formula  space group  functional  shear modulus [GPa]  Young's modulus E [GPa]
V5Ge (vanadium germanide)  No. 131  r2SCAN  89  230
MnOs intermetallic  No. 51  r2SCAN  115  291
YCrB4  Pbam  r2SCAN  211  471
Sc5AsTe5  No. 12  r2SCAN  39  95